Calculated properties

We ran r2SCAN on a self-trapped hole center in the peroxide configuration (q = +2) in amorphous In-Ga-Zn oxide (1:3:2 cation ratio) (on atoms within a few Å of an O site at the top of the valence band, originally bonded to Ga at 1.91 Å, Zn at 1.94 Å, In at 2.02 Å) (remark: a learned potential made the glass; not checked against measurements, and a related check on crystals missed; a single hole may be bound too weakly; one site in one model; the holes would rather be in the valence band) and found that its effective correlation energy U_eff is 0.47 eV.
We ran r2SCAN on an O atom (bonded to 1 Ga and 2 Zn; 3.51 Å from the defect) at interstitial H (charge -1; as a hydroxyl; nearest metals Ga at 2.4 Å, In at 2.6 Å, Zn at 2.9 Å, Ga at 3.1 Å and Ga at 3.3 Å) in amorphous In-Ga-Zn oxide (In:Ga:Zn = 1:1:2) (remark: not checked against measurements; a learned potential made the glass; metals trap two of the electrons, and in HSE06 such forms are almost never as stable as charge +1; includes a lasting rearrangement of the glass; without the cell's charged background, about 0.2 eV higher per unit of positive charge; with the core hole its sign may differ) and found that its initial-state O 1s core-level shift (CLS) from the mean O binding energy in the defect-free film is 0.16 eV and its change in the atom's initial-state O 1s binding energy on introducing the defect is 0.24 eV.